Relaxed structures from a DFT study of Pd on Ge's site at the 90° Shockley partial in Ge (Fd-3m)

They can include metastable forms and reference structures, such as a clean host or a free molecule. Learned potentials proposed many of the starting structures, and made any amorphous part.

The defect in the dipole's cell (Ge575Pd, charge -1, net moment 1 μB), relaxed in r2SCAN:
576
Lattice="19.6782 -19.7375 0.0104 21.9969 19.7375 -0.0297 0 0 16.0607" pbc="T T T"
Ge 20.497 -16.858 0.025
Ge 22.779 -16.021 0.02
Ge 15.724 -13.572 0.023
Ge 22.689 -13.564 0.013
Ge 18.044 -12.741 0.021
Ge 24.968 -12.699 0.008
Ge 11.008 -10.301 0.021
Ge 18.018 -10.272 0.013
Ge 24.94 -10.259 0.002
Ge 20.34 -9.451 0.009
Ge 20.375 -6.987 0.007
Ge 15.732 -6.159 0.004
Ge 22.699 -6.163 0
Ge 29.561 -6.216 0.005
Ge 8.61 -6.144 0.013
Ge 29.589 -3.781 -0.001
Ge 8.525 -3.668 0.003
Ge 15.835 -3.688 0.003
Ge 22.81 -3.7 -0.001
Ge 3.821 -2.878 0.028
Ge 18.209 -2.878 0
Ge 18.528 -0.425 0.007
Ge 38.196 -0.431 0.036
Ge 1.12 0.413 0.046
Ge 35.827 0.36 0.008
Ge 35.491 2.826 0.006
Ge 7.672 2.917 -0.002
Ge 21.157 2.872 -0.003
Ge 14.359 3.021 0.016
Ge 30.643 3.57 0.031
Ge 23.506 3.701 -0.006
Ge 37.807 3.695 0.01
Ge 16.662 3.768 0.001
Ge 30.659 6.076 0.011
Ge 16.721 6.205 0.004
Ge 23.612 6.163 -0.004
Ge 33.005 6.93 0
Ge 19.025 7.013 -0.003
Ge 25.955 6.972 -0.003
Ge 25.982 9.443 -0.002
Ge 19.042 9.463 0.003
Ge 14.455 10.263 0.021
Ge 21.347 10.287 -0.005
Ge 28.316 10.258 0.01
Ge 21.306 12.745 -0.001
Ge 28.287 12.737 0
Ge 16.691 13.569 0.015
Ge 23.613 13.566 -0.004
Ge 23.512 16.026 0
Ge 18.854 16.849 0.016
Ge 36.253 -3.71 0.063
Ge 31.881 -3.014 0.104
Ge 3.488 -0.414 0.09
Ge 7.949 0.449 0.077
Ge 14.423 12.697 0.055
Ge 13.926 0.643 0.274
Ge 32.592 -0.713 0.477
Ge 11.605 0.65 1.307
Ge 11.043 3.002 1.843
Ge 12.197 -6.083 1.946
Ge 12.233 -3.577 1.877
Ge 28.909 -0.468 1.927
Pd 34.559 -0.465 1.887
Ge 24.36 0.404 1.925
Ge 8.714 7.066 1.937
Ge 17.037 -16.861 2.036
Ge 19.331 -16.019 2.033
Ge 19.23 -13.561 2.024
Ge 26.122 -13.529 2
Ge 14.505 -12.791 2.03
Ge 21.532 -12.733 2.019
Ge 14.504 -10.296 2.016
Ge 21.501 -10.275 2.013
Ge 28.374 -10.25 1.979
Ge 16.841 -9.461 2.023
Ge 30.688 -9.493 1.999
Ge 9.839 -9.438 2.028
Ge 23.804 -9.44 2.011
Ge 30.68 -7.074 2.002
Ge 16.877 -6.981 2.023
Ge 23.835 -6.987 2.007
Ge 9.842 -6.927 2.016
Ge 19.222 -6.168 2.017
Ge 26.146 -6.17 1.997
Ge 5.028 -3.688 2.041
Ge 19.331 -3.7 2.018
Ge 26.246 -3.715 1.995
Ge 21.681 -2.873 2.003
Ge 28.564 -2.922 2.023
Ge 7.351 -2.826 2.048
Ge 14.678 -2.815 1.987
Ge 21.981 -0.418 1.983
Ge 17.494 0.425 2.035
Ge 39.347 0.408 2.014
Ge 4.26 2.885 2.02
Ge 17.721 2.883 2.012
Ge 24.669 2.859 1.986
Ge 34.203 3.531 2.029
Ge 27.066 3.639 1.977
Ge 20.043 3.709 2.006
Ge 6.506 3.767 1.983
Ge 13.272 3.9 1.996
Ge 34.167 6.049 2.01
Ge 27.135 6.122 1.99
Ge 20.146 6.167 2.004
Ge 13.299 6.306 2.009
Ge 29.498 6.914 2.033
Ge 15.608 7.039 2.012
Ge 22.467 6.997 2.002
Ge 29.509 9.421 2.014
Ge 15.608 9.468 2.023
Ge 22.497 9.459 2.005
Ge 17.898 10.293 2.009
Ge 24.819 10.281 2.003
Ge 17.852 12.74 2.011
Ge 24.79 12.748 2.006
Ge 20.143 13.565 2.008
Ge 27.112 13.58 2.007
Ge 20.035 16.015 2.01
Ge 22.318 16.848 2.003
Ge 22.001 19.31 2.007
Ge 32.962 -6.257 2.091
Ge 32.941 -3.826 2.14
Ge 35.146 -2.827 2.086
Ge 15.18 -0.384 2.084
Ge 4.664 0.433 2.096
Ge 31.762 2.728 2.091
Ge 7.08 -0.355 2.201
Ge 31.272 0.281 2.346
Ge 11.741 -0.356 3.611
Ge 35.874 0.265 3.796
Ge 11.128 -2.764 3.912
Ge 27.722 0.37 3.893
Ge 9.886 3.854 3.864
Ge 9.872 6.278 3.921
Ge 20.508 -16.853 4.04
Ge 22.786 -16.012 4.038
Ge 15.73 -13.589 4.029
Ge 22.687 -13.561 4.027
Ge 18.047 -12.75 4.03
Ge 24.974 -12.73 4.018
Ge 11.005 -10.303 4.033
Ge 18.022 -10.283 4.025
Ge 24.936 -10.287 4.014
Ge 20.343 -9.459 4.021
Ge 27.228 -9.469 3.995
Ge 13.334 -9.428 4.013
Ge 20.378 -6.996 4.018
Ge 27.231 -7.042 4.005
Ge 13.35 -6.923 3.989
Ge 29.54 -6.313 4.008
Ge 22.699 -6.164 4.013
Ge 8.68 -6.055 4.034
Ge 15.713 -6.129 4.028
Ge 29.563 -3.91 4.021
Ge 36.305 -3.753 4.03
Ge 22.807 -3.706 4.006
Ge 15.789 -3.647 4.034
Ge 8.666 -3.533 4.028
Ge 3.793 -2.886 4.039
Ge 18.185 -2.862 4.026
Ge 25.132 -2.884 3.996
Ge 3.467 -0.422 4.044
Ge 25.391 -0.43 3.961
Ge 38.246 -0.432 4.022
Ge 1.137 0.42 4.023
Ge 20.88 0.418 4.024
Ge 35.516 2.749 4.006
Ge 28.187 2.806 4.017
Ge 14.295 2.91 3.98
Ge 21.17 2.874 4.008
Ge 7.62 3.016 4.018
Ge 16.607 3.714 4.015
Ge 23.521 3.698 3.993
Ge 37.806 3.678 4.002
Ge 16.698 6.168 4.017
Ge 23.624 6.166 4.001
Ge 33.002 6.927 4.016
Ge 19.007 6.99 4.01
Ge 25.971 6.977 3.995
Ge 12.16 7.074 4.013
Ge 19.032 9.443 4.011
Ge 12.152 9.493 4.018
Ge 26.001 9.458 4.003
Ge 14.463 10.255 4.036
Ge 21.337 10.274 4.013
Ge 28.341 10.293 4.012
Ge 21.298 12.731 4.014
Ge 28.335 12.791 4.008
Ge 16.716 13.541 4.03
Ge 23.602 13.556 4.011
Ge 23.495 16.014 4.01
Ge 18.89 16.844 4.024
Ge 18.506 -0.408 4.081
Ge 14.036 0.447 4.063
Ge 30.635 3.551 4.116
Ge 30.654 6.063 4.07
Ge 14.446 12.68 4.062
Ge 31.793 -3.028 4.171
Ge 8.049 0.627 4.304
Ge 31.286 -0.669 4.689
Ge 10.358 0.64 5.346
Ge 28.953 -0.637 5.726
Ge 34.972 -0.432 5.942
Ge 10.922 2.982 5.872
Ge 17.025 -16.864 6.046
Ge 19.323 -16.026 6.048
Ge 19.226 -13.566 6.041
Ge 26.122 -13.511 6.04
Ge 14.553 -12.744 6.033
Ge 21.529 -12.74 6.037
Ge 14.526 -10.265 6.018
Ge 21.493 -10.283 6.032
Ge 28.385 -10.258 5.998
Ge 23.796 -9.456 6.022
Ge 30.685 -9.459 6.034
Ge 9.836 -9.442 6.04
Ge 16.859 -9.447 6.029
Ge 16.89 -6.977 6.024
Ge 23.818 -7.007 6.022
Ge 30.683 -7.038 6.039
Ge 9.84 -6.936 6.038
Ge 19.232 -6.166 6.023
Ge 26.123 -6.201 6.012
Ge 12.19 -6.09 6.013
Ge 26.186 -3.763 6.013
Ge 5.011 -3.71 6.035
Ge 19.344 -3.703 6.02
Ge 12.218 -3.586 5.988
Ge 28.487 -3.012 5.995
Ge 21.692 -2.872 6.015
Ge 35.187 -2.908 6.042
Ge 7.313 -2.822 6.024
Ge 21.997 -0.419 6.02
Ge 24.337 0.421 5.987
Ge 39.403 0.415 6.002
Ge 4.268 2.899 6.035
Ge 17.708 2.875 6.024
Ge 24.645 2.875 6.01
Ge 13.232 3.744 5.997
Ge 20.04 3.701 6.013
Ge 27.021 3.68 6.001
Ge 34.329 3.654 6.015
Ge 6.518 3.791 6.046
Ge 34.232 6.133 6.016
Ge 13.267 6.189 6.004
Ge 20.143 6.164 6.017
Ge 27.114 6.151 6.013
Ge 8.731 7.047 5.956
Ge 15.574 6.993 6.025
Ge 22.469 6.985 6.011
Ge 29.471 6.954 6.041
Ge 15.592 9.434 6.039
Ge 22.497 9.448 6.016
Ge 29.498 9.446 6.027
Ge 17.894 10.253 6.022
Ge 24.819 10.266 6.014
Ge 17.865 12.697 6.022
Ge 24.785 12.733 6.014
Ge 20.147 13.554 6.026
Ge 27.103 13.562 6.015
Ge 20.054 16.009 6.023
Ge 22.335 16.85 6.025
Ge 22.069 19.321 6.021
Ge 32.983 -6.262 6.081
Ge 32.969 -3.84 6.129
Ge 14.632 -2.814 6.068
Ge 6.8 -0.384 6.132
Ge 4.496 0.431 6.077
Ge 17.325 0.43 6.091
Ge 32.005 2.786 6.118
Ge 14.897 -0.346 6.202
Ge 32.672 0.378 6.39
Ge 10.224 -0.389 7.626
Ge 27.942 0.342 7.817
Ge 10.848 -2.801 7.92
Ge 25.52 -0.431 7.94
Ge 36.05 0.377 7.95
Ge 9.888 3.84 7.914
Ge 15.735 -13.566 8.049
Ge 22.695 -13.558 8.044
Ge 18.052 -12.737 8.05
Ge 24.974 -12.693 8.039
Ge 11.006 -10.297 8.048
Ge 18.02 -10.269 8.043
Ge 24.947 -10.25 8.033
Ge 13.343 -9.455 8.027
Ge 20.342 -9.449 8.039
Ge 27.249 -9.433 8.005
Ge 13.376 -6.966 8.003
Ge 20.373 -6.987 8.037
Ge 27.27 -6.993 8.019
Ge 15.73 -6.158 8.033
Ge 22.698 -6.162 8.03
Ge 29.576 -6.191 8.039
Ge 8.607 -6.141 8.043
Ge 36.32 -3.794 8.025
Ge 8.523 -3.665 8.034
Ge 15.834 -3.688 8.032
Ge 22.804 -3.7 8.028
Ge 29.613 -3.745 8.041
Ge 18.207 -2.877 8.028
Ge 25.135 -2.876 8.015
Ge 18.528 -0.424 8.034
Ge 38.353 -0.433 8.02
Ge 20.865 0.42 8.008
Ge 28.213 2.809 7.971
Ge 35.527 2.815 8.037
Ge 7.67 2.917 8.03
Ge 21.156 2.874 8.025
Ge 14.359 3.02 8.045
Ge 30.629 3.578 8.046
Ge 23.505 3.702 8.019
Ge 37.828 3.705 8.035
Ge 16.663 3.766 8.03
Ge 30.652 6.082 8.034
Ge 16.722 6.202 8.032
Ge 23.61 6.164 8.025
Ge 9.864 6.262 7.965
Ge 33 6.933 8.018
Ge 12.163 7.036 8.007
Ge 19.027 7.01 8.028
Ge 25.953 6.972 8.024
Ge 25.98 9.443 8.028
Ge 12.159 9.456 8.012
Ge 19.045 9.458 8.034
Ge 14.458 10.254 8.049
Ge 21.35 10.281 8.028
Ge 28.314 10.259 8.037
Ge 21.313 12.737 8.032
Ge 28.285 12.739 8.029
Ge 16.72 13.51 8.024
Ge 23.617 13.563 8.028
Ge 23.519 16.023 8.031
Ge 18.894 16.834 8.03
Ge 20.507 -16.855 8.058
Ge 22.786 -16.016 8.052
Ge 3.826 -2.879 8.062
Ge 3.507 -0.413 8.132
Ge 1.153 0.418 8.092
Ge 7.943 0.448 8.11
Ge 14.434 12.686 8.079
Ge 31.925 -2.988 8.163
Ge 13.926 0.642 8.304
Ge 32.495 -0.643 8.666
Ge 11.606 0.648 9.337
Ge 34.787 -0.631 9.757
Ge 12.233 -3.576 9.907
Ge 11.044 3.001 9.873
Ge 26.123 -13.528 10.032
Ge 21.535 -12.732 10.049
Ge 14.499 -10.299 10.044
Ge 21.501 -10.274 10.043
Ge 28.376 -10.25 10.009
Ge 30.689 -9.496 10.027
Ge 23.804 -9.439 10.042
Ge 30.683 -7.078 10.03
Ge 23.833 -6.987 10.037
Ge 9.841 -6.924 10.044
Ge 19.218 -6.169 10.046
Ge 26.142 -6.169 10.026
Ge 12.196 -6.082 9.976
Ge 19.326 -3.701 10.048
Ge 26.235 -3.715 10.024
Ge 21.674 -2.873 10.033
Ge 14.679 -2.814 10.018
Ge 21.97 -0.418 10.012
Ge 28.794 -0.448 9.953
Ge 24.342 0.407 9.954
Ge 39.374 0.419 10.049
Ge 17.723 2.884 10.043
Ge 24.661 2.861 10.015
Ge 34.173 3.53 10.028
Ge 27.055 3.644 10.006
Ge 20.045 3.709 10.038
Ge 6.507 3.767 10.016
Ge 13.273 3.898 10.027
Ge 27.129 6.126 10.02
Ge 34.156 6.052 10.024
Ge 20.146 6.168 10.039
Ge 13.3 6.303 10.038
Ge 15.61 7.034 10.041
Ge 22.468 6.995 10.034
Ge 8.714 7.066 9.967
Ge 29.505 9.427 10.041
Ge 22.497 9.457 10.04
Ge 17.903 10.285 10.043
Ge 24.819 10.279 10.036
Ge 17.861 12.729 10.048
Ge 24.789 12.747 10.041
Ge 20.149 13.558 10.04
Ge 27.111 13.579 10.04
Ge 20.044 16.009 10.039
Ge 22.324 16.847 10.037
Ge 17.045 -16.855 10.065
Ge 19.338 -16.016 10.065
Ge 19.233 -13.558 10.055
Ge 14.502 -12.796 10.054
Ge 16.838 -9.464 10.053
Ge 9.836 -9.434 10.055
Ge 16.873 -6.983 10.053
Ge 32.971 -6.284 10.122
Ge 5.026 -3.689 10.077
Ge 35.219 -3.018 10.052
Ge 28.548 -2.912 10.055
Ge 7.35 -2.827 10.082
Ge 15.182 -0.383 10.114
Ge 4.665 0.433 10.142
Ge 17.498 0.426 10.065
Ge 31.709 2.759 10.124
Ge 4.262 2.885 10.055
Ge 29.491 6.923 10.057
Ge 15.612 9.46 10.051
Ge 22.02 19.311 10.051
Ge 32.955 -3.862 10.173
Ge 7.08 -0.356 10.24
Ge 31.088 0.347 10.377
Ge 11.743 -0.356 11.641
Ge 35.756 0.355 11.85
Ge 11.13 -2.764 11.943
Ge 27.665 0.378 11.945
Ge 9.887 3.853 11.894
Ge 24.973 -12.731 12.049
Ge 24.935 -10.288 12.044
Ge 27.227 -9.47 12.025
Ge 13.333 -9.429 12.043
Ge 20.375 -6.999 12.048
Ge 27.23 -7.043 12.032
Ge 13.35 -6.923 12.019
Ge 29.539 -6.314 12.033
Ge 22.694 -6.167 12.043
Ge 29.565 -3.909 12.038
Ge 22.799 -3.709 12.035
Ge 25.12 -2.885 12.025
Ge 25.352 -0.427 12
Ge 38.164 -0.432 11.988
Ge 35.482 2.824 12.011
Ge 14.296 2.91 12.011
Ge 21.17 2.873 12.041
Ge 7.622 3.015 12.049
Ge 16.609 3.714 12.046
Ge 23.52 3.697 12.028
Ge 37.803 3.684 12.029
Ge 16.699 6.168 12.049
Ge 23.624 6.165 12.035
Ge 9.873 6.276 11.951
Ge 32.995 6.929 12.04
Ge 19.007 6.993 12.046
Ge 25.971 6.976 12.029
Ge 12.16 7.071 12.042
Ge 12.152 9.488 12.047
Ge 26.001 9.457 12.036
Ge 21.335 10.276 12.048
Ge 28.341 10.291 12.045
Ge 28.336 12.789 12.041
Ge 23.599 13.557 12.047
Ge 23.488 16.015 12.049
Ge 18.886 16.852 12.044
Ge 20.504 -16.854 12.076
Ge 22.784 -16.014 12.071
Ge 15.723 -13.585 12.058
Ge 22.685 -13.563 12.059
Ge 18.044 -12.752 12.059
Ge 11.003 -10.3 12.057
Ge 18.019 -10.285 12.055
Ge 20.34 -9.461 12.051
Ge 8.681 -6.057 12.066
Ge 15.712 -6.13 12.059
Ge 36.315 -3.76 12.1
Ge 15.789 -3.647 12.065
Ge 8.668 -3.535 12.06
Ge 3.788 -2.887 12.075
Ge 18.185 -2.862 12.058
Ge 3.456 -0.423 12.09
Ge 18.507 -0.408 12.114
Ge 1.117 0.418 12.08
Ge 14.038 0.447 12.093
Ge 20.882 0.417 12.06
Ge 28.164 2.811 12.052
Ge 30.641 6.084 12.097
Ge 19.029 9.448 12.052
Ge 14.467 10.241 12.065
Ge 14.449 12.66 12.095
Ge 21.294 12.734 12.053
Ge 16.713 13.535 12.065
Ge 31.798 -3.023 12.188
Ge 30.603 3.583 12.152
Ge 8.053 0.627 12.338
Ge 31.223 -0.666 12.653
Ge 10.362 0.641 13.377
Ge 28.928 -0.657 13.743
Ge 10.924 2.983 13.903
Ge 14.525 -10.265 14.049
Ge 28.382 -10.262 14.027
Ge 26.117 -6.209 14.04
Ge 12.191 -6.091 14.044
Ge 26.176 -3.772 14.036
Ge 12.22 -3.587 14.019
Ge 28.476 -3.032 14.017
Ge 21.693 -2.873 14.048
Ge 34.874 -0.419 13.965
Ge 24.336 0.419 14.04
Ge 39.262 0.4 14.045
Ge 24.644 2.873 14.047
Ge 13.234 3.745 14.028
Ge 20.04 3.7 14.047
Ge 27.018 3.68 14.046
Ge 34.222 6.147 14.044
Ge 13.268 6.191 14.035
Ge 20.143 6.163 14.05
Ge 27.115 6.151 14.049
Ge 8.729 7.044 13.985
Ge 22.469 6.985 14.044
Ge 22.496 9.448 14.05
Ge 24.82 10.266 14.046
Ge 24.784 12.733 14.047
Ge 27.104 13.56 14.047
Ge 16.997 -16.867 14.081
Ge 19.305 -16.037 14.078
Ge 19.214 -13.574 14.073
Ge 26.12 -13.513 14.071
Ge 14.548 -12.745 14.065
Ge 21.52 -12.748 14.068
Ge 21.487 -10.289 14.062
Ge 23.79 -9.462 14.051
Ge 30.682 -9.465 14.061
Ge 9.838 -9.446 14.071
Ge 16.858 -9.448 14.059
Ge 16.89 -6.977 14.054
Ge 23.812 -7.013 14.051
Ge 30.677 -7.046 14.064
Ge 9.842 -6.939 14.069
Ge 32.978 -6.276 14.102
Ge 19.232 -6.166 14.054
Ge 5.01 -3.711 14.067
Ge 19.344 -3.704 14.052
Ge 35.15 -2.889 14.08
Ge 7.313 -2.824 14.055
Ge 14.633 -2.813 14.099
Ge 21.997 -0.421 14.061
Ge 4.498 0.431 14.11
Ge 17.325 0.431 14.124
Ge 31.98 2.809 14.127
Ge 4.267 2.898 14.066
Ge 17.708 2.876 14.057
Ge 34.303 3.675 14.05
Ge 6.517 3.79 14.076
Ge 15.574 6.995 14.058
Ge 29.471 6.956 14.082
Ge 15.591 9.435 14.075
Ge 29.499 9.446 14.061
Ge 17.885 10.272 14.062
Ge 17.846 12.723 14.076
Ge 20.132 13.569 14.059
Ge 20.028 16.028 14.068
Ge 22.316 16.856 14.06
Ge 21.983 19.319 14.054
Ge 32.949 -3.861 14.151
Ge 6.802 -0.385 14.165
Ge 14.898 -0.345 14.233
Ge 32.57 0.395 14.335
Ge 10.228 -0.389 15.655
Ge 10.849 -2.802 15.95
Ge 27.991 0.329 15.866
Ge 9.889 3.842 15.944
Ge 27.24 -9.445 16.035
Ge 13.377 -6.966 16.035
Ge 27.258 -7.009 16.048
Ge 25.144 -2.878 16.046
Ge 25.551 -0.435 15.98
Ge 20.864 0.419 16.045
Ge 28.229 2.801 16.007
Ge 9.864 6.264 15.995
Ge 12.163 7.039 16.037
Ge 12.157 9.461 16.044
Ge 13.345 -9.456 16.06
